r2SCAN shifted to the HSE06 gap predicts that KCrO3Cl (potassium trioxochlorochromate) (P2_1/c, #14) has a refractive index at 589 nm (perpendicular to the bc plane) of 1.88, a refractive index at 589 nm (along b) of 1.94 and a refractive index at 589 nm (along c) of 1.94.